Calculated properties

A surface Rh atom (bonded to 9 Rh, and to Si of the adsorbate; 0.1 Å above the adsorbate-free surface's top heavy atom) beside reacted SiH3 (split into SiH (on Rh) and 2 × H (on Rh)) on bare Rh(111) (coverage 1.01 per nm²) was studied in PBEsol ΔSCF on r2SCAN+rVV10 geometries (remark: its lab check passed, but had no case like this; other products may be lower), where its Rh 3d5/2 BE (vs. E_F, one-point calibration to experiment) equals 306.93 eV and its Rh 3d5/2 CLS relative to the substrate component equals -0.28 eV.